- Sr6Au(CN2)2N3 (P21212): hybrid DFT (HSE06) theoretical direct band gap 1.90 eV, theoretical electronic band gap E$_g$ with SOC included 1.82 eV, theoretical lowest direct energy gap with spin–orbit effects 1.84 eV
- Ga$_2$AlAsSe$_3$ (Cm): hybrid DFT (HSE06) theoretical direct band gap 1.48 eV, theoretical electronic band gap E$_g$ with SOC included 1.38 eV
- PdPaI$_6$ (C2/m): r²SCAN+rVV10 theoretical direct band gap 0.48 eV, theoretical electronic band gap E$_g$ with SOC included 0.42 eV
- AlTi4Se8 (F-43m): hybrid DFT (HSE06) theoretical direct band gap 1.18 eV
- ZnRu2O6 (P42/mnm): hybrid DFT (HSE06) theoretical direct band gap 1.42 eV
- C19H13BrO (P-1): r²SCAN+rVV10 theoretical direct band gap 2.38 eV
- Fe$_3$V$_2$P$_6$O$_{24}$Te (P1): hybrid DFT (HSE06) theoretical direct band gap 0.65 eV, theoretical electronic band gap E$_g$ with SOC included 0.65 eV
- Pu$_2$Cl$_3$F$_2$ (C2/m): hybrid DFT (HSE06) theoretical direct band gap 0.38 eV
- Cs3La2US6 (C2/m): hybrid DFT (HSE06) theoretical direct band gap 0.93 eV
- SrEu(OH)$_2$Br$_2$ (Cm): hybrid DFT (HSE06) theoretical direct band gap 2.58 eV
- Sr5InS6 (C2/m): hybrid DFT (HSE06) theoretical direct band gap 0.82 eV
- La3NpO7 (P-1): hybrid DFT (HSE06) theoretical direct band gap 3.19 eV